compound  case  method  remark  result
a-SiO2 (4.1 OH/nm²)  C atom (in a molecule with no bond to the surface; bonded to H and 2 N; C-N 1.32 to 1.36 Å) of intact adsorbed 1,2,4-triazole, adsorbed at an areal density of 0.69/nm²  r²SCAN on r²SCAN+rVV10 geometries  one small patch, and a learned potential made the glass; the surface is metastable, as it has a lower form  Q_Bader of C (ground state) 1.08 e; Bader charge on C in the core-hole state, including the charge of the hole -0.21 e; Bader electrons gained by the adsorbate upon core-hole creation (overestimates the charge transfer) 0.10
pristine (010) facet of Pnma NiSi (smallest lattice constant b)  C atom (bonded to H, 2 C and Ni; one of 8 alike) of intact adsorbed NiCp2, adsorbed at an areal density of 0.89/nm²  r²SCAN on r²SCAN+rVV10 geometries  the thin slab distorts; the surface is metastable, as it has a lower form; partly dissociated, with a bond stretched by over 18%  Q_Bader of C (ground state) -0.12 e; spread of initial-state C 1s binding-energy shifts over like sites (maximum minus minimum) 0.60 eV
hydroxylated m-HfO2(-111) slab with 2.3 singly coordinated and 2.3 bridge-bonded OH groups per nm² of surface  C atom (bonded to 2 H, C and Ga; one of 2 alike) of intact adsorbed GaEt3, adsorbed at an areal density of 0.76/nm²  r²SCAN on r²SCAN+rVV10 geometries  -  Q_Bader of C (ground state) -0.32 e; Bader charge on C in the core-hole state, including the charge of the hole -1.14 e; Bader electrons gained by the adsorbate upon core-hole creation (overestimates the charge transfer) 0.11; spread of initial-state C 1s binding-energy shifts over like sites (maximum minus minimum) 0.06 eV
a-Al2O3 (7.2 OH/nm²)  C atom (bonded to 2 O and C) of intact adsorbed acetic acid, adsorbed at an areal density of 0.90/nm²  r²SCAN on r²SCAN+rVV10 geometries  one small patch, and a learned potential made the glass; the surface is metastable, as it has a lower form  Q_Bader of C (ground state) 1.62 e